Calculated properties

At the ωB97M-V/C-PCM//B3LYP-D4 level, the aqueous Ge(SiH3)3-OH + HCl reaction (Ge–O cleavage, SiGe cluster model) (+3 explicit H2O, [preassociated etchant] = 1 M, direct path, no adduct, not the lowest found) (remark: this method missed its lab check) shows a Gibbs energy of activation at 25 °C taken as the largest increase from the reactants or any preceding minimum of 19.5 kJ/mol.

At the LC-ωPBE-D3(BJ)/SMD//B3LYP-D4 level, the aqueous cleavage of the Si-Ge bond of Si(OH)2F-GeH3 (a cluster model of SiGe) by HF (3 further explicit waters, etchant at 1 mol/L, associative path) (remark: this method missed its lab check; ωB97M-V's barriers for Ge and SiGe are far above those from measured etch rates) shows a Gibbs energy of activation at 25 °C taken as the largest increase from the reactants or any preceding minimum of 80.4 kJ/mol and a log10 of the Eyring rate constant per bond (s⁻¹) at 25 °C and 1 M etchant of -1.3.

At the r²SCAN-D4/SMD//B3LYP-D4 level, the aqueous oxidation of the Si-Si bond of SiH3-SiH3 (a cluster model of silicon) by H2O2 with HCl (3 additional explicit waters, 1 M preassociated etchant, alternative (not the lowest) path, one-step oxidation) (remark: this method missed its lab check) shows a Gibbs energy of activation at 25 °C taken as the largest increase from the reactants or any preceding minimum of 87.8 kJ/mol.

At the ωB97M-V/SMD//B3LYP-D4 level, the aqueous cleavage of the Si-O bond of Si(CH=CH2)(CH3)2-OSiH3 (a cluster model of a silylated oxide or low-k film) by water (+3 explicit H2O, pure H2O, associative, not the lowest path found) (remark: this method missed its lab check) shows a Gibbs energy of activation at 25 °C taken as the largest increase from the reactants or any preceding minimum of 140.4 kJ/mol.

At the ωB97M-V/C-PCM//B3LYP-D4 level, Si–N bond cleavage in Si(NH2)(OH)2-N(SiH3)2 (a silicon nitride cluster model) by OH⁻ with N(CH3)4⁺ in aqueous solution (1 M pre-complexed etchant, +3 explicit H2O, associative route) (remark: this method missed its lab check; ωB97M-V's Si-N barriers are far below those from measured etch rates) shows a Gibbs energy of activation at 25 °C taken as the largest increase from the reactants or any preceding minimum of 62.2 kJ/mol and a lg(k/s⁻¹) per bond from Eyring theory at 25 °C and c(preassociated etchant) = 1 mol/L of 1.9.

At the LC-ωPBE-D3(BJ)/SMD//B3LYP-D4 level, the aqueous cleavage of the Si-N bond of Si(NH2)(OH)2-NH2 (a cluster model of silicon nitride) by water (helped by NH3) (3 further explicit waters, etchant at 1 mol/L, associative path) (remark: this method missed its lab check; ωB97M-V's Si-N barriers are far below those from measured etch rates) shows a Gibbs energy of activation at 25 °C taken as the largest increase from the reactants or any preceding minimum of 50.9 kJ/mol and a log10 of the Eyring rate constant per bond (s⁻¹) at 25 °C and 1 M etchant of 3.9.

At the PBE0-D3(BJ)/SMD//B3LYP-D4 level, the aqueous cleavage of the Al-N bond of AlCl2(H2O)-NH2 (a cluster model of AlN) by acid hydrolysis with H3O⁺ (3 further explicit waters, etchant at 1 mol/L, hydrolysis) (remark: this method missed its lab check; the metal has fewer neighbors than in many solids, so may react far more easily than its film; the metal may hold too few waters; ωB97M-V's barriers on metals are below measured ones) shows a Gibbs energy of activation at 25 °C taken as the largest increase from the reactants or any preceding minimum of 57.5 kJ/mol and a log10 of the Eyring rate constant per bond (s⁻¹) at 25 °C and 1 M etchant of 2.7.

At the LC-ωPBE-D3(BJ)/SMD//B3LYP-D4 level, the Si–C cleavage reaction of SiF3-CH2CH2SiH3 (a cluster modeling SiC or SiCO) with HF in water (plus 3 explicit H2O, etchant conc. 1 M, proceeding associatively) (remark: this method missed its lab check) shows a Gibbs energy of activation at 25 °C taken as the largest increase from the reactants or any preceding minimum of 136.4 kJ/mol and a log10 of the Eyring rate constant per bond (s⁻¹) at 25 °C and 1 M etchant of -11.1.

According to ωB97M-V/C-PCM//B3LYP-D4, the aqueous Hf(OH)3-OHf(OH)3 + HF reaction (Hf–O cleavage, HfO2 cluster model) (no explicit water beyond the model, etchant concentration 1 mol·L⁻¹, initial binding of the new group at the metal) (remark: this method missed its lab check; the metal has fewer neighbors than in many solids, so may react far more easily than its film; the metal may hold too few waters; ωB97M-V's barriers on metals are below measured ones; forms with a further bridge, which can be much lower, were left out) has a Gibbs energy of activation at 25 °C taken as the largest increase from the reactants or any preceding minimum of 92.7 kJ/mol and a log10 of the Eyring rate constant per bond (s⁻¹) at 25 °C and 1 M etchant of -3.5.

According to ωB97M-V/SMD//B3LYP-D4, the aqueous cleavage of the Mo-O bond of MoO2(OH)-OMoO2OH (a cluster model of MoO3) by water (3 further explicit waters, in pure water, hydrolysis) (remark: this method missed its lab check; the metal has fewer neighbors than in many solids, so may react far more easily than its film; the metal may hold too few waters; ωB97M-V's barriers on metals are below measured ones; forms with a further bridge, which can be much lower, were left out) has a Gibbs energy of activation at 25 °C taken as the largest increase from the reactants or any preceding minimum of 35.4 kJ/mol and a common logarithm of the transition-state theory (TST) rate per bond per second in pure water at 25 °C of 6.6.

At the PBE0-D3(BJ)/SMD//B3LYP-D4 level, the breaking of the Ge-O bond in a cluster model of GeO, Ge(OH)-OGeOH, on reaction with OH⁻ in the aqueous phase (explicit solvation by 3 further H2O, 1 mol dm⁻³ etchant, associative mechanism as an alternative to the lowest route found) (remark: this method missed its lab check; rough, as a constrained structure stands in for a saddle) shows a Gibbs energy of activation at 25 °C taken as the largest increase from the reactants or any preceding minimum of 77.5 kJ/mol.

At the LC-ωPBE-D3(BJ)/SMD//B3LYP-D4 level, Si–O bond cleavage in Si(OSiH3)2(OH)-OH (a cluster model of SiO2) by aqueous F⁻ in the presence of NH4⁺ (1 M pre-complexed etchant, +3 explicit H2O, associative route) (remark: this method missed its lab check) shows a Gibbs energy of activation at 25 °C taken as the largest increase from the reactants or any preceding minimum of 67.9 kJ/mol and a lg(k/s⁻¹) per bond from Eyring theory at 25 °C and c(preassociated etchant) = 1 mol/L of 0.9.

At the LC-ωPBE-D3(BJ)/SMD//B3LYP-D4 level, the breaking of the Ti-O bond in a cluster model of TiO2, TiF3-OTi(OH)3, by HF with H3O⁺ participation in the aqueous phase (via initial addition of the incoming ligand to the metal, 1 M etchant as a preformed complex, 3 added explicit waters) (remark: this method missed its lab check; the metal has fewer neighbors than in many solids, so may react far more easily than its film; the metal may hold too few waters; ωB97M-V's barriers on metals are below measured ones; forms with a further bridge, which can be much lower, were left out) shows a Gibbs energy of activation at 25 °C taken as the largest increase from the reactants or any preceding minimum of 42.8 kJ/mol and a lg(k/s⁻¹) per bond from Eyring theory at 25 °C and c(preassociated etchant) = 1 mol/L of 5.3.

According to PBE0-D3(BJ)/SMD//B3LYP-D4, the aqueous oxidation of the Ge-Si bond of Ge(SiH3)3-SiH3 (a cluster model of SiGe) by H2O2 with HF (3 further explicit waters, etchant at 1 mol/L, its parts already together, multistep oxidation) (remark: this method missed its lab check; ωB97M-V's barriers for Ge and SiGe are far above those from measured etch rates) has a Gibbs energy of activation at 25 °C taken as the largest increase from the reactants or any preceding minimum of 105.9 kJ/mol and a lg(k/s⁻¹) per bond from Eyring theory at 25 °C and c(preassociated etchant) = 1 mol/L of -5.8.

According to r²SCAN-D4/SMD//B3LYP-D4, Si(OH)F2–OSiH3 + H2O (aqueous Si–O cleavage, SiO2 cluster model) (+6 explicit H2O, pure H2O, associative, not the lowest path found) (remark: this method missed its lab check) has a Gibbs energy of activation at 25 °C taken as the largest increase from the reactants or any preceding minimum of 30.0 kJ/mol.

According to LC-ωPBE-D3(BJ)/SMD//B3LYP-D4, Si-H oxidation of SiH2(OH)-H by H2O2(aq) (multistep oxidation in 1 M etchant with 3 extra explicit solvent waters) (remark: this method missed its lab check) has a Gibbs energy of activation at 25 °C taken as the largest increase from the reactants or any preceding minimum of 127.3 kJ/mol and a log10 of the Eyring rate constant per bond (s⁻¹) at 25 °C and 1 M etchant of -9.5.

According to PBE0-D3(BJ)/SMD//B3LYP-D4, Ge–O bond breaking by H3PO4(aq) in the oxide of SiGe modeled as a Ge(OH)3-OSiH3 cluster (without additional explicit water molecules, etchant 1 mol L⁻¹, associative route other than the lowest path found) (remark: this method missed its lab check) has a Gibbs energy of activation at 25 °C taken as the largest increase from the reactants or any preceding minimum of 47.9 kJ/mol.

At the LC-ωPBE-D3(BJ)/SMD//B3LYP-D4 level, the splitting of the Si–Si bond of the SiGe model cluster Si(OH)3-Si(GeH3)3 on reaction with the F⁻ anion under aqueous conditions (plus 3 explicit H2O, etchant conc. 1 M, proceeding associatively) (remark: this method missed its lab check) shows a Gibbs energy of activation at 25 °C taken as the largest increase from the reactants or any preceding minimum of 56.1 kJ/mol and a log10 of the Eyring rate constant per bond (s⁻¹) at 25 °C and 1 M etchant of 3.0.

At the LC-ωPBE-D3(BJ)/SMD//B3LYP-D4 level, hydrolysis of the Si–Si bond in the SiGe cluster model SiF3-Si(GeH3)3 in aqueous solution (microsolvated by 3 additional waters, in pure water, associative channel) (remark: this method missed its lab check) shows a Gibbs energy of activation at 25 °C taken as the largest increase from the reactants or any preceding minimum of 95.8 kJ/mol and a common logarithm of the transition-state theory (TST) rate per bond per second in pure water at 25 °C of -4.0.

According to ωB97M-V/C-PCM//B3LYP-D4, the breaking of the Si-N bond of the SiN_x model cluster Si(OH)3-NHSiH3 by the H3PO4/H3O⁺ pair in water (1 M pre-complexed etchant, +3 explicit H2O, associative route) (remark: this method missed its lab check; ωB97M-V's Si-N barriers are far below those from measured etch rates) has a Gibbs energy of activation at 25 °C taken as the largest increase from the reactants or any preceding minimum of 44.1 kJ/mol and a lg(k/s⁻¹) per bond from Eyring theory at 25 °C and c(preassociated etchant) = 1 mol/L of 5.1.

According to PBE0-D3(BJ)/SMD//B3LYP-D4, the aqueous cleavage of the Si-N bond of Si(OPO(OH)2)(OH)2-NHSiH3 (a cluster model of nitride in phosphoric acid) by HF with H3PO4 (3 further explicit waters, etchant at 1 mol/L, its parts already together, associative path) (remark: this method missed its lab check; ωB97M-V's Si-N barriers are far below those from measured etch rates) has an activation free energy at 25 °C (largest rise from the reactants or any earlier minimum, on or off the pathway) of 57.3 kJ/mol and a lg(k/s⁻¹) per bond from Eyring theory at 25 °C and c(preassociated etchant) = 1 mol/L of 2.8.

According to r²SCAN-D4/SMD//B3LYP-D4, Si–Si bond rupture in aqueous medium with HF2⁻ as the etching species (silicon represented by the cluster SiH2(SiH3)–SiH3) (no further explicit waters, etchant at 1 mol/L, an alternative to the lowest path found, direct path with no adduct) (remark: this method missed its lab check; with so few waters the barrier may be far off) has a Gibbs energy of activation at 25 °C taken as the largest increase from the reactants or any preceding minimum of 76.3 kJ/mol.

At the PBE0-D3(BJ)/SMD//B3LYP-D4 level, Si–Si bond rupture on H₂O attack in aqueous medium (silicon represented by the cluster Si(SiH3)(OH)2–SiH3) (4 additional explicit water molecules, pure water, direct pathway without an adduct) (remark: this method missed its lab check) shows a Gibbs energy of activation at 25 °C taken as the largest increase from the reactants or any preceding minimum of 84.2 kJ/mol and a common logarithm of the transition-state theory (TST) rate per bond per second in pure water at 25 °C of -2.0.

According to LC-ωPBE-D3(BJ)/SMD//B3LYP-D4, the attack of HF on Si(OH)3-OAl(OH)2(H2O) (a cluster representing aluminum silicate) that breaks the Si–O bond in water (plus 3 explicit H2O, etchant conc. 1 M, proceeding associatively) (remark: this method missed its lab check; the metal has fewer neighbors than in many solids, so may react far more easily than its film; the metal may hold too few waters; forms with a further bridge, which can be much lower, were left out) has a Gibbs energy of activation at 25 °C taken as the largest increase from the reactants or any preceding minimum of 45.9 kJ/mol and a log10 of the Eyring rate constant per bond (s⁻¹) at 25 °C and 1 M etchant of 4.7.

According to DLPNO-CCSD(T)/CBS//B3LYP-D4 plus ωB97M-V/SMD solvation, the aqueous cleavage of the Si-N bond of SiF3-NHCH3 (a cluster model of SiCN) by HF with H3O⁺ (3 further explicit waters, etchant at 1 mol/L, its parts already together, an alternative to the lowest path found, associative path) (remark: this method missed its lab check; ωB97M-V's Si-N barriers are far below those from measured etch rates) has a Gibbs energy of activation at 25 °C taken as the largest increase from the reactants or any preceding minimum of 74.9 kJ/mol.

At the ωB97M-V/C-PCM//B3LYP-D4 level, the Si-Si cleavage reaction between F⁻(aq) and the Si(SiH3)F2-SiH3 cluster model of silicon (explicit solvation by 2 further H2O, 1 mol dm⁻³ etchant, associative mechanism as an alternative to the lowest route found) (remark: this method missed its lab check; rough, as a constrained structure stands in for a saddle) shows a Gibbs energy of activation at 25 °C taken as the largest increase from the reactants or any preceding minimum of 58.3 kJ/mol.

At the ωB97M-V/C-PCM//B3LYP-D4 level, the aqueous cleavage of the Ge-Ge bond of GeH2(OH)-GeH3 (a cluster model of germanium) by acid hydrolysis with H3O⁺ (3 further explicit waters, etchant at 1 mol/L, direct path with no adduct) (remark: this method missed its lab check; probably too high, as the hydronium must stay beside the bond; ωB97M-V's barriers for Ge and SiGe are far above those from measured etch rates) shows a Gibbs energy of activation at 25 °C taken as the largest increase from the reactants or any preceding minimum of 199.1 kJ/mol and a log10 of the Eyring rate constant per bond (s⁻¹) at 25 °C and 1 M etchant of -22.1.

According to r²SCAN-D4/SMD//B3LYP-D4, the aqueous cleavage of the Zn-O bond of Zn(OH)(H2O)2-OZn(OH)(H2O)2 (a cluster model of an oxide of In, Ga, Zn or Sn, such as IGZO or ITO) by HF2⁻ with NH4⁺ (microsolvated by 3 additional waters, etchant at 1 mol L⁻¹ with its components already associated, alternative to the lowest-energy path found, new group first adds to the metal) (remark: this method missed its lab check; the metal has fewer neighbors than in many solids, so may react far more easily than its film; the metal may hold too few waters; ωB97M-V's barriers on metals are below measured ones; forms with a further bridge, which can be much lower, were left out) has a Gibbs energy of activation at 25 °C taken as the largest increase from the reactants or any preceding minimum of 64.1 kJ/mol.

According to r²SCAN-D4/SMD//B3LYP-D4, the aqueous cleavage of the Si-H bond of Si(OH)-H on an edge of a ten-atom cage cut from silicon and capped with H, as on a (100) face (a cluster model of silicon) by water (helped by NH3) (explicit solvation by 3 further H2O, 1 mol dm⁻³ etchant, associative mechanism as an alternative to the lowest route found) (remark: this method missed its lab check) has a Gibbs energy of activation at 25 °C taken as the largest increase from the reactants or any preceding minimum of 57.5 kJ/mol.

According to ωB97M-V/C-PCM//B3LYP-D4, the aqueous Zn(OH)(H2O)2-SH + HBr reaction (Zn–S cleavage, ZnS cluster model) (3 additional explicit water molecules, 1 M preassociated etchant, direct pathway without adduct formation) (remark: this method missed its lab check; the metal has fewer neighbors than in many solids, so may react far more easily than its film; the metal may hold too few waters; ωB97M-V's barriers on metals are below measured ones) has an activation free energy at 25 °C (largest rise from the reactants or any earlier minimum, on or off the pathway) of 53.4 kJ/mol and a lg(k/s⁻¹) per bond from Eyring theory at 25 °C and c(preassociated etchant) = 1 mol/L of 3.4.

According to PBE0-D3(BJ)/SMD//B3LYP-D4, Si-H oxidation of SiF3-H by H2SO5(aq) (multi-step oxidation pathway, 3 extra explicit waters, 1 mol L⁻¹ pre-associated etchant) (remark: this method missed its lab check) has a Gibbs energy of activation at 25 °C taken as the largest increase from the reactants or any preceding minimum of 83.3 kJ/mol and a lg(k/s⁻¹) per bond from Eyring theory at 25 °C and c(preassociated etchant) = 1 mol/L of -1.8.

According to ωB97M-V/C-PCM//B3LYP-D4, the aqueous oxidation of the Si-H bond of Si(SiH3)(OH)2-H (a cluster model of silicon) by peracetic acid with HF (3 further explicit waters, etchant at 1 mol/L, its parts already together, an alternative to the lowest path found, one-step oxidation) (remark: this method missed its lab check; probably too high, as this functional overestimates saddles with a long O-O bond) has a Gibbs energy of activation at 25 °C taken as the largest increase from the reactants or any preceding minimum of 140.5 kJ/mol.